With r2SCAN+rVV10, we obtain for InSr2SbP in P2_1/m a plasma frequency of 1.94 eV, a rms Fermi velocity of 3.33 ×10⁵ m/s, a resistivity times mean free path of 46.8 ×10⁻¹⁶ Ω m², a lowest plasma frequency of 1.56 eV, a highest plasma frequency of 2.23 eV and a resistivity times mean free path along best axis of 35.3 ×10⁻¹⁶ Ω m². Calculations on Zn6Sr4F19 in I23 with DFT (r2SCAN) yield a plasma frequency of 2.02 eV, a rms Fermi velocity of 5.55 ×10⁵ m/s and a resistivity times mean free path of 66.5 ×10⁻¹⁶ Ω m².